First-principles data

VTe4 (Cccm), neutral Te vacancy, 30-atom cell; DFT (PBEsol) (remark: doubtful); total spin magnetic moment of the cell: 0.246 μ_B; maximum local spin moment: 0.514 μ_B
BaPb2S3 (P-3m1), P substituting for S (next to 3 Ba and 3 Pb), 16.7% P; r2SCANh (remark: doubtful); total spin magnetic moment of the cell: 0.250 μ_B; maximum local spin moment: 0.072 μ_B
3R-ScCuO₂, tantalum dopant on a scandium site (Ta_Sc), 1 out of 7; MGGAC (remark: doubtful: the moment doesn't fit the electron count, so bands are partly filled on this k-mesh); total spin magnetic moment of the cell: 0.978 μ_B; maximum local spin moment: 0.699 μ_B
RbK₂Bi (No. 225), barium dopant on a rubidium site (Ba_Rb), 1 out of 8; PBEsol+D3 (remark: doubtful); total spin magnetic moment of the cell: 0.000 μ_B; maximum local spin moment: 0.000 μ_B
ZrSn₃S₈ (No. 164), phosphorus dopant on a sulfur site (P_S) (site 4 of 4), 1 out of 24; DFT-LDA; total spin magnetic moment of the cell: 0.999 μ_B; maximum local spin moment: 0.209 μ_B
FeCo6Ge (P-6m2), neutral Fe-on-Co antisite (site 1 of 2), 24-atom cell; r2SCAN meta-GGA; total spin magnetic moment of the cell: 39.18 μ_B; maximum local spin moment: 2.945 μ_B
Mg₇CoGe₆O₂₁ (No. 2), dopants close together; DFT (PBEsol); total spin magnetic moment of the cell: 2 μ_B; maximum local spin moment: 0.720 μ_B
InRhF₆ (No. 12), neutral missing fluorine atom (v_F) (site 1 of 2), 32 atoms per supercell; r2SCAN+D3(BJ); total spin magnetic moment of the cell: 1 μ_B; maximum local spin moment: 0.653 μ_B
YInSe3 (P3m1), Sb substituting for Se (next to 1 In), 1 in 27; HSE06+D3(BJ); total spin magnetic moment of the cell: 1 μ_B; maximum local spin moment: 0.452 μ_B
Sc₂S₃ (No. 70), vanadium dopant on a scandium site (site 1 of 2), 1 out of 16; DFT (PBEsol); total spin magnetic moment of the cell: 2 μ_B; maximum local spin moment: 1.538 μ_B
Ga2Al4AsSb5 (P3m1), Pb substituting for Al (site 2 of 4), 1 in 16; PBEsol+D3(BJ) (remark: doubtful: the moment doesn't fit the electron count, so bands are partly filled on this k-mesh); total spin magnetic moment of the cell: 0.536 μ_B; maximum local spin moment: 0.054 μ_B
SrMnF₅ (No. 15), cobalt dopant on a manganese site (Co_Mn), 1 out of 4; DFT-LDA (remark: not the ground state; doubtful: the moment doesn't fit the electron count, so bands are partly filled on this k-mesh); total spin magnetic moment of the cell: 15.33 μ_B; maximum local spin moment: 3.526 μ_B
Ga₅AlN₄P₂ (No. 143), germanium dopant on a nitrogen site (Ge_N) (next to 1 Al and 3 Ga), 1 out of 12; r2SCAN+D3(BJ); total spin magnetic moment of the cell: 1 μ_B; maximum local spin moment: 0.191 μ_B
Rb2PuCl6 (P-3m1), Bi substituting for Pu, 16.7% Bi; DFT (PBEsol); total spin magnetic moment of the cell: 19 μ_B; maximum local spin moment: 3.860 μ_B
Sr₂H₃NO₆ (No. 189), potassium dopant on a strontium site (K_Sr), 1 out of 4; DFT (PBEsol); total spin magnetic moment of the cell: 1 μ_B; maximum local spin moment: 0.125 μ_B
Cu₄MnSi₂S₇ (No. 1), neutral missing sulfur atom (v_S) (site 4 of 4), 28 atoms per supercell; DFT (PBEsol); total spin magnetic moment of the cell: 10 μ_B; maximum local spin moment: 4.132 μ_B